DFT results

## ZrGeO4 (Cmmm), -1.5% biaxial strain in the (010) plane
revM11 results
calculated lowest direct band-gap energy E_dir: 9.101 eV

## TaWSe3S (Pm)
HSE06+D3(BJ) results
mean atomic volume: 18.9 Å³/atom

## W3Si4 (I4/mmm, no. 139)
HSE results
calculated band gap: 0.00 eV

## Ti2Se3 (R-3c, no. 167), (0001) biaxial strain, ε = +1%
GGA-PBEsol results
remark: without LO-TO splitting
highest phonon wavenumber at q = 0 (without LO–TO splitting): 309 1/cm